Within r2SCAN+rVV10, P4/mmm TiAl(101) on P-3m1 SrMg2Sb2(0001), fit 2 is found to have a shortest nearest-neighbor distance across the interface of 2.74 Å and an interface dipole of 1.26 eV.
cubic Cu(100) deposited on cubic K2S(110), lattice match 3 was studied in r2SCAN+rVV10, where its shortest nearest-neighbor distance across the interface equals 2.46 Å and its interface dipole equals 2.70 eV.
Within r2SCAN+rVV10, cubic SrO(100) deposited on SiO2(100) [P41212], lattice match 2 is found to have a shortest nearest-neighbor distance across the interface of 1.61 Å.
cubic Au(111) deposited on trigonal BaSb2O6(10-11) was studied in r2SCAN+rVV10, where its shortest nearest-neighbor distance across the interface equals 2.24 Å and its interface dipole equals 0.0988 eV.
Within r2SCAN+rVV10, P63/mmc Ti2AlC(0001) on Pnma Sb2Se3(101) is found to have a shortest nearest-neighbor distance across the interface of 2.45 Å and an interface dipole of -0.365 eV.
Fm-3m Ag(100) on Fm-3m Li3Sb(100) was studied in r2SCAN+rVV10, where its shortest nearest-neighbor distance across the interface equals 2.65 Å and its interface dipole equals 2.02 eV.
trigonal NiTe2(0001) deposited on SiC(110) [F-43m] was studied in r2SCAN+rVV10, where its shortest nearest-neighbor distance across the interface equals 2.25 Å and its interface dipole equals -0.420 eV.
Within r2SCAN+rVV10, tetragonal Na2HgO2(001) deposited on trigonal GeO2(10-11) is found to have a shortest nearest-neighbor distance across the interface of 1.74 Å.
Pm-3m AuZn(111) on P63/mmc NiSb(0001) was studied in r2SCAN+rVV10, where its shortest nearest-neighbor distance across the interface equals 2.47 Å.
hexagonal Hf(10-11) deposited on monoclinic As2Se3(010), lattice match 2 was studied in r2SCAN+rVV10, where its shortest nearest-neighbor distance across the interface equals 2.55 Å and its interface dipole equals -0.497 eV.
Within r2SCAN+rVV10, cubic CoSi2(110) deposited on cubic La2Zr2O7(110) is found to have a shortest nearest-neighbor distance across the interface of 1.69 Å and an interface dipole of 1.87 eV.
trigonal Co2AlSi2(01-11) deposited on cubic MgO(100) was studied in r2SCAN+rVV10, where its shortest nearest-neighbor distance across the interface equals 1.84 Å and its interface dipole equals 2.47 eV.
Within r2SCAN+rVV10, hexagonal V2AlC(0001) deposited on orthorhombic PtO2(100) is found to have a shortest nearest-neighbor distance across the interface of 1.87 Å and an interface dipole of -2.15 eV.
Within r2SCAN+rVV10, cubic Al(100) deposited on rhombohedral CdCN2(01-12) is found to have a shortest nearest-neighbor distance across the interface of 1.89 Å and an interface dipole of 0.869 eV.
orthorhombic NiGe(101) deposited on cubic CdSe(110) was studied in r2SCAN+rVV10, where its shortest nearest-neighbor distance across the interface equals 2.37 Å and its interface dipole equals -0.284 eV.
Within r2SCAN+rVV10, Pmmn CuTe(001) on R3m GeTe(11-20) is found to have a shortest nearest-neighbor distance across the interface of 3.60 Å and an interface dipole of -0.137 eV.